{"formula": "intermetallic Zr3Ni4Bi4", "sg": "I-42m", "xc": "DFT-HSE06", "calculated E_g (direct) [eV]": 1.27, "calculated band gap with SOC [eV]": 0.58}
{"formula": "bismuth gold selenide BiAuSe2", "sg": "C2/m", "xc": "r2SCAN+rVV10", "formation energy per atom [eV atom⁻¹]": -0.1}
{"formula": "TiFeZn", "sg": "P3m1", "xc": "DFT-r2SCAN", "V/N [Å^3/atom]": 14}
{"formula": "potassium copper sulfide KCuS", "sg": "P6_3/mmc", "xc": "r2SCAN+rVV10", "ρ_calc [g/cm3]": 3.54, "energy above the lowest-energy combination of other phases [meV per atom]": 14, "energy of cohesion [eV atom⁻¹]": 3.55}
{"formula": "distrontium germanide (Sr2Ge)", "sg": "Fm-3m", "xc": "DFT-r2SCAN", "G-modulus [GPa]": 19, "Young's modulus [GPa]": 48}
{"formula": "lithium vanadium diphosphate (LiVP2O7)", "sg": "C2", "xc": "r2SCAN+U", "E(lowest collinear) − E(spin spiral) [meV per magnetic atom]": 0.0, "spin rotation per unit length along the spiral propagation direction [° per nm]": 0, "departure from collinearity between the closest mutually rotated neighbouring moments in the spiral [degrees]": 0.00}
{"formula": "lithium selenoindate (LiInSe2)", "sg": "Pna2_1", "expt.": "density 4.47 g/cm³ (orthorhombic)", "xc": "r2SCAN+rVV10", "ρ_calc [g/cm3]": 4.48, "energy above the lowest-energy combination of other phases [meV per atom]": -54, "energy of cohesion [eV atom⁻¹]": 3.44}
{"formula": "calcium yttrium oxide CaY2O4", "sg": "I-42d", "case": "(321) face", "xc": "DFT-r2SCAN", "surface energy [J m⁻²]": 1.3}
{"formula": "AlSnAsO4", "sg": "P2_1", "xc": "r2SCAN+rVV10", "V/N [Å^3/atom]": 15}
{"formula": "Ac2PdSiO6", "sg": "P2_1/c", "xc": "DFT-r2SCAN", "formation energy per atom [eV atom⁻¹]": -3.0}
{"formula": "indium oxide fluoride (InOF)", "sg": "Pmmn", "xc": "DFT-HSE06", "calculated E_g (direct) [eV]": 3.34}
{"formula": "calcium cadmium selenide Ca3CdSe4", "sg": "Pm-3m", "xc": "r2SCAN+rVV10", "G-modulus [GPa]": 35, "Young's modulus [GPa]": 88}
{"formula": "ZnSeI4", "sg": "I-4", "xc": "DFT-r2SCAN", "ρ_calc [g/cm3]": 4.70, "energy of cohesion [eV atom⁻¹]": 1.77}
{"formula": "barium vanadium oxide Ba3VO5", "sg": "I4/mcm", "xc": "r2SCAN+U", "bulk modulus [GPa]": 77}
{"formula": "intermetallic Cs2Zn3Sn2", "sg": "R-3m", "xc": "DFT-HSE06", "calculated E_g (direct) [eV]": 1.32, "calculated band gap with SOC [eV]": 1.33}
{"formula": "Cu4CoSc2AlF24", "sg": "P2/m", "xc": "r2SCAN+U", "V/N [Å^3/atom]": 16}